Formula  Space group  Functional  ΔHf [eV/atom]
TiVC2  R3m, No. 160  HSE06  -0.58